Simulation summary

Calculations on Ta4Mo3 (I4/mmm) with EAM (force field) yield a softest optical mode frequency at q = 0 (negative if unstable) of 67.98 1/cm.

With HSE, we obtain for LiCuGa2Se4 (I-42m) a formation energy per atom of -0.82 eV/atom.